Calculated properties

TPSS run on Ra2TeH2 [#139] finished: mean electron effective mass = 0.37 m_e
DFT-LDA run on HgNO3I [Pnma], sheet, 1 layer finished: mean electron effective mass = 1.42 m_e